r2SCAN+rVV10 gives a free-standing (100) film of 6 cation layers cut from monoclinic (P21/c) ZrO2 (with 2 × (O added as a peroxide) on each face per 28 Å² cell) (remark: not checked against measurements; rough) an energy of a triplet state above the singlet of 3.1 eV.